Calculated properties

compound  space group  theory  intensity reflection coefficient at 450 nm [%]  intensity reflection coefficient at 550 nm [%]  intensity reflection coefficient at 633 nm [%]  intensity reflection coefficient at 650 nm [%]
Al2Sc3Ge4  C2/m  r2SCAN meta-GGA  50  54  54  54
Ti10Sb6P  P-31m  r2SCAN meta-GGA  40  46  49  50
La4Au3Ga  Pmm2  r2SCAN meta-GGA  48  59  60  59
SnNb5  Cmmm  r2SCAN meta-GGA  51  55  61  61
Sn4PdIr  P4/mmm  r2SCAN meta-GGA  55  56  54  54
PdNi3CaB  P6/mmm  r2SCAN meta-GGA  51  56  57  56
TaNbC2  R-3m  r2SCAN meta-GGA  31  47  59  61
Ga2ZnCa3  Cmmm  r2SCAN meta-GGA  56  60  64  65
HfCu6Ga6  Immm  r2SCAN meta-GGA  57  56  58  59
PtRhP  Pcca  r2SCAN meta-GGA  48  50  53  53
Ga3LaGe  Cmcm  r2SCAN meta-GGA  66  64  63  63
Zn3Cu2Ta  P4/mmm  r2SCAN meta-GGA  46  50  53  54